Q: What does DFT (PBEsol) give for Nb₃CN₂ (Immm, #71) ([010], [001] shear strain component = +4.5%)?
A: The density of states within about 0.2 eV of the Fermi level is 0.423 states/eV per atom, the energy relative to the unstrained cell is 8.242 meV/atom and the shear stress is 5.319 GPa.